DFT results

r2SCAN molecular dynamics predicts that one impact of a neutral 56 eV Ar atom on graphite(0001) surface (normal impact, aim point at in-plane distances of 0.70 and 0.72 Å from two outermost-layer C atoms, sample at 0 K, depths referenced to the topmost host atom, negative outward) (remark: the total energy wasn't well conserved; one trajectory, not a mean) has a kinetic energy of the projectile (at 27.4 fs) of 8.62 eV, a kinetic energy of the projectile (at 38.1 fs) of 6.56 eV, a kinetic energy of the projectile (at 149.8 fs) of 4.56 eV, a kinetic energy of the projectile (at 326.8 fs) of 0.36 eV, a kinetic energy of the projectile (at 480.6 fs) of 1.45 eV and a kinetic energy of the projectile (at 693.3 fs) of 0.07 eV. r2SCAN molecular dynamics predicts that one impact of a neutral 15 eV Ar atom on bare (0001) face of Ru (normal impact on a slab at 0 K, aimed 0.1 Å away from the topmost Ru, with a top Ru atom 0.10 Å off the incident axis and another Ru, 2.0 Å deep, 1.48 Å off it, signed depth from the topmost host atom, negative outward) (remark: one trajectory, not a mean) has a kinetic energy of the projectile (at 1.3 fs) of 15.02 eV, a kinetic energy of the projectile (at 8.9 fs) of 14.99 eV, a kinetic energy of the projectile (at 16.6 fs) of 14.88 eV, a kinetic energy of the projectile (at 24.3 fs) of 13.89 eV, a kinetic energy of the projectile (at 34.9 fs) of 1.11 eV and a kinetic energy of the projectile (at 54.8 fs) of 4.20 eV. r2SCAN molecular dynamics gives one impact of a neutral 4 eV Xe atom on bare (111) face of Pt (polar angle of incidence 45°, impact parameters of 1.71 Å and 0.47 Å with respect to two first-layer Pt atoms, surface temperature 0 K, depth counted downward from the top host atom) (remark: one trajectory, not a mean) a kinetic energy of the projectile (at 142.2 fs) of 2.31 eV, a kinetic energy of the projectile (at 172.2 fs) of 2.19 eV, a kinetic energy of the projectile (at 244.2 fs) of 2.77 eV, a kinetic energy of the projectile (at 304.2 fs) of 2.81 eV, a kinetic energy of the projectile (at 364.2 fs) of 2.75 eV and a kinetic energy of the projectile (at 430.2 fs) of 2.71 eV. r2SCAN molecular dynamics gives one impact of a neutral 5 eV H atom on Si(100)-(2×1), with one Br on each dimer atom (incident along the normal, aimed at a point 0.1 Å from the highest Si atom, on a line that passes 0.77 Å from Br 2.1 Å above the top and 0.10 Å from Si at the top, slab at 0 K, depths below the host's highest atom, negative above it) (remark: the total energy wasn't well conserved; one trajectory, not a mean) a kinetic energy of the projectile (at 143.3 fs) of 1.60 eV. r2SCAN molecular dynamics predicts that one impact of a neutral 15 eV Ar atom on one-layer-thick 2D MoS2 (impact along the surface normal, target point offset 0.1 Å from the center of the largest top-layer opening, initial lateral distances 1.73 and 1.87 Å to top S atoms, substrate temperature 0 K, depths referenced to the highest host atom, positive inward) (remark: one trajectory, not a mean) has a kinetic energy of the projectile (at 78.1 fs) of 2.50 eV, a kinetic energy of the projectile (at 93.9 fs) of 4.97 eV, a kinetic energy of the projectile (at 106.7 fs) of 5.62 eV and a kinetic energy of the projectile (at 119.1 fs) of 5.69 eV. r2SCAN molecular dynamics gives one impact of a neutral 8 eV He atom on bare W(100) (incident along the normal, on a line that passes 1.08 Å from W at the top and 1.44 Å from W 1.5 Å below the top, slab at 0 K, depths below the host's highest atom, negative above it) (remark: one trajectory, not a mean) a kinetic energy of the projectile (at 23.5 fs) of 4.14 eV, a kinetic energy of the projectile (at 34.1 fs) of 3.65 eV, a kinetic energy of the projectile (at 38.4 fs) of 6.24 eV, a kinetic energy of the projectile (at 42 fs) of 7.01 eV and a kinetic energy of the projectile (at 49 fs) of 7.29 eV. r2SCAN molecular dynamics predicts that one impact of a neutral 25 eV H atom on bare monoclinic HfO2(-111) (incident along the normal, on a line that passes 0.80 Å from O 1.2 Å below the top and 1.59 Å from Hf 1.2 Å below the top, slab at 0 K, depths below the host's highest atom, negative above it) (remark: one trajectory, not a mean) has a kinetic energy of the projectile (at 31.6 fs) of 23.57 eV. r2SCAN molecular dynamics gives one impact of a neutral 15 eV Ar atom on NH2- and NH-terminated a-Si3N4 (rearranged structure) (incident along the normal, aimed at a point 0.1 Å from the highest Si atom, on a line that passes 0.60 Å from H 0.7 Å above the top and 0.66 Å from N at the top, slab at 0 K, depths below the host's highest atom, negative above it) (remark: the total energy wasn't well conserved; one trajectory, not a mean; a learned potential made the glass) a kinetic energy of the projectile (at 1.3 fs) of 15.01 eV, a kinetic energy of the projectile (at 8.8 fs) of 14.95 eV, a kinetic energy of the projectile (at 16.3 fs) of 14.13 eV, a kinetic energy of the projectile (at 24.8 fs) of 10.01 eV, a kinetic energy of the projectile (at 29 fs) of 7.22 eV and a kinetic energy of the projectile (at 36.1 fs) of 4.32 eV. r2SCAN molecular dynamics predicts that one impact of a neutral 25 eV H atom on bare (111) face of Cu (normal impact on a slab at 0 K, aimed 0.1 Å away from the topmost Cu, with a top Cu atom 0.10 Å off the incident axis and another Cu, 2.1 Å deep, 1.36 Å off it, signed depth from the topmost host atom, negative outward) (remark: the pseudopotentials make the closest collision's repulsion too high; one trajectory, not a mean; leaves out the loss to the electrons, which may be larger) has a kinetic energy of the projectile (at 5.3 fs) of 25.51 eV and a kinetic energy of the projectile (at 6.2 fs) of 24.45 eV. r2SCAN molecular dynamics predicts that one impact of a neutral 5 eV H atom on bare (110) face of Mo (normally incident, aimed 0.87 Å from a top-layer Mo atom and 0.84 Å from one 2.1 Å deep, substrate temperature 0 K, depths relative to the highest substrate atom, negative above it) (remark: the total energy wasn't well conserved; one trajectory, not a mean; leaves out the loss to the electrons, which may be larger) has a kinetic energy of the projectile (at 9.5 fs) of 5.94 eV, a kinetic energy of the projectile (at 11.5 fs) of 3.88 eV, a kinetic energy of the projectile (at 17.2 fs) of 5.90 eV, a kinetic energy of the projectile (at 22.3 fs) of 6.77 eV, a kinetic energy of the projectile (at 28 fs) of 5.16 eV and a kinetic energy of the projectile (at 34.1 fs) of 4.77 eV.